Computed values

[DFT (PBEsol)] chromium cobalt silicide CrCo3Si4 [No. 146]: unit-cell parameter a = 6.267 Å, unit-cell edge length c = 7.729 Å
[r2SCAN meta-GGA] gallium aluminum arsenide GaAlAs2 [No. 8]: unit-cell parameter a = 14.88 Å, cell length b = 4.003 Å, unit-cell edge length c = 6.923 Å, mass density = 4.484 g/cm3, mean NN distance = 2.453 Å, β (conventional cell) = 117.7 deg
[DFT (PBE)] H3 Li4 N3 Zn1 [No. 44], C at the N position (C_N) (site 1 of 2), 16.7% C: unit-cell parameter a = 3.652 Å, cell length b = 10.55 Å, unit-cell edge length c = 4.819 Å, mean distance between the dopant and the closest atom = 1.111 Å
[DFT (PBE)] elpasolite cesium silver indium chloride, Si at the In position (Si_In), 1 in 4: unit-cell parameter a = 10.64 Å, doped-site bond distance d_avg, averaged over the 6 nearest neighbours = 2.250 Å, relative change in volume per atom = -0.494 %